Calculated properties

intermetallic MnCo5 (P-62m) by PBEsol (remark: doubtful) -> single-crystal elastic constant C13 100.7 GPa, single-crystal elastic constant C33 471.9 GPa, single-crystal elastic constant C44 118.4 GPa, largest on-site spin moment 1.961 μ_B, Poisson's ratio (Voigt–Reuss–Hill average) 0.241, vL (polycrystal) 6.515 km/s
CdIn4P4Se (R3m) by PBEsol -> single-crystal elastic constant C13 38.04 GPa, single-crystal elastic constant C33 116.3 GPa, single-crystal elastic constant C44 23.87 GPa, Poisson's ratio (Voigt–Reuss–Hill average) 0.307, vL (polycrystal) 4.510 km/s, transverse elastic wave velocity in the polycrystal 2.380 km/s
intermetallic RhCu2In (P4/mmm) by PBEsol -> single-crystal elastic constant C13 125.9 GPa, single-crystal elastic constant C33 217.2 GPa, single-crystal elastic constant C44 86.52 GPa, ħω_p (directional average) 4.722 eV, ab-plane unscreened plasma frequency 5.157 eV, ħω_p,c 3.700 eV
CaZnAsCl (R-3m) by rVV10 -> single-crystal elastic constant C13 20.79 GPa, single-crystal elastic constant C33 36.82 GPa, single-crystal elastic constant C44 16.29 GPa, Poisson's ratio (Voigt–Reuss–Hill average) 0.258
TiMoN (P4/mmm) by PBEsol -> single-crystal elastic constant C13 161.6 GPa, single-crystal elastic constant C33 569.9 GPa, single-crystal elastic constant C44 94.70 GPa, ħω_p (directional average) 6.361 eV, ab-plane unscreened plasma frequency 6.777 eV, ħω_p,c 5.433 eV
Tl2MgSiS4 (I-42m) by vdW-DF-C09 -> single-crystal elastic constant C13 20.20 GPa, single-crystal elastic constant C33 104.7 GPa, single-crystal elastic constant C44 11.54 GPa, Poisson's ratio (Voigt–Reuss–Hill average) 0.320
MgCd2HgSe4 (magnesium cadmium mercury selenide) (I-42m) by PBEsol -> single-crystal elastic constant C13 44.85 GPa, single-crystal elastic constant C33 62.54 GPa, single-crystal elastic constant C44 21.86 GPa, Poisson's ratio (Voigt–Reuss–Hill average) 0.365, vL (polycrystal) 3.504 km/s, transverse elastic wave velocity in the polycrystal 1.615 km/s
AlRh2Si (aluminum rhodium silicide) (P4/mmm) by PBEsol -> single-crystal elastic constant C13 168.4 GPa, single-crystal elastic constant C33 288.7 GPa, single-crystal elastic constant C44 77.61 GPa, ħω_p (directional average) 5.715 eV, ab-plane unscreened plasma frequency 5.029 eV, ħω_p,c 6.886 eV
CsLaPbF6 (cesium lanthanum lead fluoride) (P3) by PBEsol -> single-crystal elastic constant C13 36.33 GPa, single-crystal elastic constant C33 95.17 GPa, single-crystal elastic constant C44 18.88 GPa, Poisson's ratio (Voigt–Reuss–Hill average) 0.331, vL (polycrystal) 3.491 km/s, transverse elastic wave velocity in the polycrystal 1.756 km/s
RbSnP (rubidium tin phosphide) (R3m) by PBEsol -> single-crystal elastic constant C13 15.24 GPa, single-crystal elastic constant C33 49.49 GPa, single-crystal elastic constant C44 16.37 GPa, Poisson's ratio (Voigt–Reuss–Hill average) 0.245, vL (polycrystal) 3.590 km/s, transverse elastic wave velocity in the polycrystal 2.086 km/s
Na2AlGaS4 (sodium aluminum gallium sulfide) (I-4) by PBEsol -> single-crystal elastic constant C13 31.84 GPa, single-crystal elastic constant C33 29.97 GPa, single-crystal elastic constant C44 22.02 GPa, Poisson's ratio (Voigt–Reuss–Hill average) 0.356, vL (polycrystal) 4.507 km/s, transverse elastic wave velocity in the polycrystal 2.131 km/s
intermetallic MgZrGa2 (P4/mmm) by SOGGA -> single-crystal elastic constant C13 63.16 GPa, single-crystal elastic constant C33 188.3 GPa, single-crystal elastic constant C44 72.45 GPa, Poisson's ratio (Voigt–Reuss–Hill average) 0.215, vL (polycrystal) 5.526 km/s, transverse elastic wave velocity in the polycrystal 3.328 km/s
intermetallic NiCuAl2 (I-4m2) by PBEsol -> single-crystal elastic constant C13 100.5 GPa, single-crystal elastic constant C33 240.5 GPa, single-crystal elastic constant C44 82.09 GPa, Poisson's ratio (Voigt–Reuss–Hill average) 0.339
BeMg3Se4 (beryllium magnesium selenide) (I-42m) by PBEsol -> single-crystal elastic constant C13 45.96 GPa, single-crystal elastic constant C33 69.12 GPa, single-crystal elastic constant C44 28.21 GPa, Poisson's ratio (Voigt–Reuss–Hill average) 0.333, vL (polycrystal) 4.811 km/s, transverse elastic wave velocity in the polycrystal 2.407 km/s
La3InS6 (lanthanum indium sulfide) (R3) by PBEsol -> single-crystal elastic constant C13 46.23 GPa, single-crystal elastic constant C33 59.47 GPa, single-crystal elastic constant C44 16.59 GPa, Poisson's ratio (Voigt–Reuss–Hill average) 0.379, vL (polycrystal) 4.244 km/s, transverse elastic wave velocity in the polycrystal 1.875 km/s
Sr2TeI2 (R-3m) by rVV10 -> single-crystal elastic constant C13 12.79 GPa, single-crystal elastic constant C33 26.02 GPa, single-crystal elastic constant C44 9.36 GPa, Poisson's ratio (Voigt–Reuss–Hill average) 0.281
Nb2AgC (niobium silver carbide) (R-3m) by PBEsol -> single-crystal elastic constant C13 114.1 GPa, single-crystal elastic constant C33 268.6 GPa, single-crystal elastic constant C44 76.98 GPa, Poisson's ratio (Voigt–Reuss–Hill average) 0.283, vL (polycrystal) 5.859 km/s, transverse elastic wave velocity in the polycrystal 3.222 km/s
AuAlSiSe4 (I-4) by vdW-DF3-opt1 -> single-crystal elastic constant C13 36.57 GPa, single-crystal elastic constant C33 65.94 GPa, single-crystal elastic constant C44 28.34 GPa, Poisson's ratio (Voigt–Reuss–Hill average) 0.287, vL (polycrystal) 3.605 km/s, transverse elastic wave velocity in the polycrystal 1.972 km/s
HfIr2In (P4/mmm) by PBEsol -> single-crystal elastic constant C13 176.8 GPa, single-crystal elastic constant C33 344.7 GPa, single-crystal elastic constant C44 93.40 GPa, ħω_p (directional average) 4.585 eV, ab-plane unscreened plasma frequency 2.422 eV, ħω_p,c 7.164 eV
LiAgZnSiSe4 (I-4) by HISS+SOC -> single-crystal elastic constant C13 37.20 GPa, single-crystal elastic constant C33 69.61 GPa, single-crystal elastic constant C44 21.93 GPa, Poisson's ratio (Voigt–Reuss–Hill average) 0.319, vL (polycrystal) 4.060 km/s, transverse elastic wave velocity in the polycrystal 2.093 km/s
intermetallic Au2CuAl (P4/mmm) by LDA -> single-crystal elastic constant C13 166.2 GPa, single-crystal elastic constant C33 179.1 GPa, single-crystal elastic constant C44 73.06 GPa, Poisson's ratio (Voigt–Reuss–Hill average) 0.412, vL (polycrystal) 3.956 km/s, transverse elastic wave velocity in the polycrystal 1.529 km/s
Pb3CdSnTe5 (lead cadmium tin telluride) (R3m) by r2SCAN -> single-crystal elastic constant C13 33.64 GPa, single-crystal elastic constant C33 65.49 GPa, single-crystal elastic constant C44 19.54 GPa, Poisson's ratio (Voigt–Reuss–Hill average) 0.325, vL (polycrystal) 3.008 km/s, transverse elastic wave velocity in the polycrystal 1.531 km/s
BaAl2PbO6 (barium aluminum lead oxide) (R-3) by PBEsol -> single-crystal elastic constant C13 37.50 GPa, single-crystal elastic constant C33 174.2 GPa, single-crystal elastic constant C44 24.48 GPa, Poisson's ratio (Voigt–Reuss–Hill average) 0.295, vL (polycrystal) 5.506 km/s, transverse elastic wave velocity in the polycrystal 2.967 km/s
intermetallic CoCu2 (P-62m) by PBEsol -> single-crystal elastic constant C13 101.2 GPa, single-crystal elastic constant C33 358.3 GPa, single-crystal elastic constant C44 15.61 GPa, largest on-site spin moment 1.555 μ_B, Poisson's ratio (Voigt–Reuss–Hill average) 0.387